Simulation summary

With detailed balance with unit sticking on optB88-vdW//rev-vdW-DF2, we obtain for Al(N(CH3)2)2(iPr-amd) adsorbed on Al-terminated NiAl(100) (iPr-amd: N,N'-diisopropylacetamidinate) (remark: the same calculation in rev-vdW-DF2 missed its lab check on binding energies) a log10 k_des (s⁻¹) at 200 °C of -9.5, a log10 k_des (s⁻¹) at 300 °C of -3.7 and a log10 k_des (s⁻¹) at 400 °C of 0.3. With detailed balance with unit sticking on r2SCAN+rVV10//rev-vdW-DF2, we obtain for atomic Cl adsorbed on Al/Cu-terminated θ-CuAl2(101) (remark: the same calculation in rev-vdW-DF2 missed its lab check on binding energies) a log10 k_des (s⁻¹) at 200 °C of -28.0, a log10 k_des (s⁻¹) at 300 °C of -20.7 and a log10 k_des (s⁻¹) at 400 °C of -15.5. With detailed balance with unit sticking on RPBE//rev-vdW-DF2, we obtain for molecularly adsorbed 1,3-cyclopentadiene on Rh(100) (remark: the same calculation in rev-vdW-DF2 missed its lab check on binding energies) a log10 k_des (s⁻¹) at 200 °C of 5.9, a log10 k_des (s⁻¹) at 300 °C of 8.0 and a log10 k_des (s⁻¹) at 400 °C of 9.4. With detailed balance with unit sticking on rev-vdW-DF2, we obtain for SiF₄/C54-TiSi₂(131) (Si/Ti-terminated, axis convention a < b < c) (remark: this method missed its lab check on binding energies) a log10 k_des (s⁻¹) at 200 °C of 10.3, a log10 k_des (s⁻¹) at 300 °C of 11.1 and a log10 k_des (s⁻¹) at 400 °C of 11.6.